DFT results

[PBEsol] CuCoCr4S8 (copper cobalt chromium sulfide) (F-43m), neutral H interstitial, 28-atom cell (remark: doubtful): near-Fermi-level density of states (DOS, window half-width ≈ 0.4 eV) = 0.391 states/eV per atom, spin polarisation near the Fermi level = 64.00 %, total spin magnetic moment of the cell = 17.17 μB, largest on-site spin moment = 2.470 μB
[r2SCAN+SOC] TiNbCo6 intermetallic (Fm-3m), Zr-on-Ti substitution, 1 in 4: near-Fermi-level density of states (DOS, window half-width ≈ 0.4 eV) = 0.983 states/eV per atom
[OFR2] Mg4Ag3Ge (R-3m), neutral Ag vacancy (14-fold site), 32-atom cell: near-Fermi-level density of states (DOS, window half-width ≈ 0.4 eV) = 0.283 states/eV per atom
[r²SCAN] ZrIrGa5 intermetallic (P4/mmm), neutral Ir on the Ga site (12-fold site), 28-atom cell: near-Fermi-level density of states (DOS, window half-width ≈ 0.4 eV) = 0.275 states/eV per atom
[AM05] Fe2Pt5Ni7 (P4/mmm), Zn substituting for Ni (site 3 of 4), 14.3% Zn: near-Fermi-level density of states (DOS, window half-width ≈ 0.4 eV) = 1.178 states/eV per atom, spin polarisation near the Fermi level = -37.53 %, total spin magnetic moment of the cell = 10.36 μB, largest on-site spin moment = 2.733 μB
[MS2] Sc3Sn3Si2 (P-62m): near-Fermi-level density of states (DOS, window half-width ≈ 0.4 eV) = 0.554 states/eV per atom
[WC] Os2AlInO8 (P-1): near-Fermi-level density of states (DOS, window half-width ≈ 0.4 eV) = 0.528 states/eV per atom, spin polarisation near the Fermi level = -6.42 %, largest on-site spin moment = 0.801 μB
[LDA] NbSe2 (niobium selenide) (P6_3/mmc), Si-on-Se substitution (site 2 of 2), 1 in 32: near-Fermi-level density of states (DOS, window half-width ≈ 0.4 eV) = 0.583 states/eV per atom
[PBEsol] Y2HfP3 (yttrium hafnium phosphide) (P-3m1), Sr-on-Y substitution, 1 in 8: near-Fermi-level density of states (DOS, window half-width ≈ 0.4 eV) = 0.233 states/eV per atom
[PBEsol] Mn2CoGe (manganese cobalt germanide) (F-43m), Pd-on-Ge substitution, 1 in 8 (remark: doubtful): near-Fermi-level density of states (DOS, window half-width ≈ 0.4 eV) = 0.828 states/eV per atom, spin polarisation near the Fermi level = 40.49 %, total spin magnetic moment of the cell = 20.14 μB, largest on-site spin moment = 2.706 μB
[HSE06] MgY2Rh4P3 (magnesium yttrium rhodium phosphide) (C222), Zr-on-Y substitution, 1 in 6: near-Fermi-level density of states (DOS, window half-width ≈ 0.4 eV) = 0.300 states/eV per atom
[PBEsol] Sr2AuIn6 intermetallic (P-3), neutral Sr-site vacancy, 27-atom cell: near-Fermi-level density of states (DOS, window half-width ≈ 0.4 eV) = 0.487 states/eV per atom
[MS0] HfNb2WC3 (hafnium niobium tungsten carbide) (R3m), Mo-on-Nb substitution (3-fold site), 1 in 14: near-Fermi-level density of states (DOS, window half-width ≈ 0.4 eV) = 0.320 states/eV per atom
[BEEF-vdW] Nb6PtAl intermetallic (Pm-3): near-Fermi-level density of states (DOS, window half-width ≈ 0.4 eV) = 1.202 states/eV per atom
[HSE06] Ba4PtAg2 intermetallic (P-1), neutral Ag-site vacancy, 35-atom cell: near-Fermi-level density of states (DOS, window half-width ≈ 0.4 eV) = 0.531 states/eV per atom
[HSE06] TiNbAlN (titanium niobium aluminum nitride) (P-6m2), neutral Nb on the Al site (next to 6 Al and 6 Nb), 32-atom cell: near-Fermi-level density of states (DOS, window half-width ≈ 0.4 eV) = 0.359 states/eV per atom